Simulation summary

When Ga3Al2As4Sb in R3m is calculated with r2SCAN, the formation energy from the elements is -0.43 eV/atom.
When AlAu in P-6m2 (m/n superlattice, m = 3, n = 3) is calculated with r2SCAN, the calculated density is 11.03 g/cm³, the mean NN distance is 2.704 Å, the length of lattice vector a is 2.992 Å, the length of lattice vector c is 13.05 Å, the average distance d<sub>avg</sub> from Al to the 12 nearest atoms is 2.857 Å and the average distance d<sub>avg</sub> from Au to the 12 nearest atoms is 2.915 Å. When AlAu (monoclinic B31, P21/m) is measured, the density is 10.7 g/cm³.
We ran rVV10 on Al<sub>4</sub>S<sub>4</sub>TeSe in Cm and found that its electron band mass is 0.73 m_0.
When Al<sub>4</sub>AsP<sub>3</sub> in Amm2 is calculated with r2SCAN, the calculated direct gap E<sub>g</sub>,dir is 1.781 eV.
When Ta<sub>2</sub>Ti<sub>3</sub>CN<sub>4</sub> in P-6m2 is calculated with PBEsol, the net spin moment is 0.12 μB per atom.
We ran Stillinger-Weber (force field) on Cd<sub>3</sub>S<sub>2</sub>Te in Imm2 and found that its atomic volume is 27.6 Å^3/atom.
We ran optB88-vdW on Mg5HgO6 in P2/m and found that its atomic volume is 10.6 Å^3/atom.
When AgCuV2O4 in P-6m2 is calculated with SCAN+rVV10, the density of states N(E) averaged over approximately E<sub>F</sub> ± 0.2 eV is 0.403 states/eV per atom, the spin polarization near the Fermi level is 80.04 % and the maximum spin magnetic moment on a single atom is 1.466 μB.
We ran HSE06 on NaYIn<sub>2</sub>Br<sub>6</sub> in R3 (shear strain of +1.8% between the [0001] and [11-20] directions) and found that its calculated direct gap E<sub>g</sub>,dir is 4.337 eV, its E(ε) − E(0) is 0.210 meV atom⁻¹ and its shear stress is 0.103 GPa.
When Ba<sub>2</sub>AgCu in R3m ((11-20)-plane biaxial strain: -1%) is calculated with HISS, the density of states N(E) averaged over approximately E<sub>F</sub> ± 0.2 eV is 0.602 states/eV per atom, the average band velocity magnitude at E<sub>F</sub> is 4.403 10⁵ m/s, the E(ε) − E(0) is 0.743 meV atom⁻¹ and the average in-plane stress (σ<sub>xx</sub> + σ<sub>yy</sub>)/2 (tensile > 0) is -0.293 GPa.
When Lu<sub>2</sub>Se<sub>3</sub> in C2/c is calculated with SevenNet-l3i5+D3(BJ) (machine-learned potential), the atomic volume is 26.0 Å^3/atom.
When BaSnWO6 in P312 is calculated with CHGNet 0.3.0+D3(BJ) (machine-learned potential), the B<sub>0</sub> is 72 GPa.
We ran r²SCAN+D3(BJ) on SbTeCl in C2/m and found that its calculated density is 5.080 g/cm³, its mean NN distance is 2.854 Å, its length of lattice vector a is 13.29 Å, its b-axis length is 4.111 Å, its length of lattice vector c is 8.538 Å and its lattice angle β of the conventional cell is 127.0 °.
When GaAl<sub>2</sub>As<sub>3</sub> in I-4m2 ((110)-plane biaxial strain: -1.2%) is calculated with PET-OMAD-S (machine-learned potential), the E(ε) − E(0) is 2.127 meV atom⁻¹ and the average in-plane stress (σ<sub>xx</sub> + σ<sub>yy</sub>)/2 (tensile > 0) is -1.238 GPa.
We ran r2SCAN on Ag3TlTiS4 in P-43m and found that its electron band mass is 1.28 m_0.
When AgF3 in P6322 (on the lattice of CuF3) is calculated with PBEsol, the frequency of the lowest Γ-point optical mode (negative values denote imaginary frequencies) is 84.66 1/cm.